First-principles data

formula & space group & system & theory & remark & calculated band gap [eV] \\
\hline
Hf2NbTe2 & No. 139 & two-dimensional structure, 3 layers & rev-vdW-DF2 & - & 0.00 \\
ordered AgAl0.5Ga0.5ClBr3 & No. 1 & - & hybrid DFT (HSE06) & - & 4.43 \\
Sc2Te3 (scandium(III) telluride) & No. 11 & (010) surface, 6.1 Å film & WC & - & 0.74 \\
Ca2Hf3O8(110) & No. 12 & 16.4 Å film & hybrid DFT (HSE06) & doubtful: the run may have ended in a false, metastable or unconverged electronic or spin state & 5.36 \\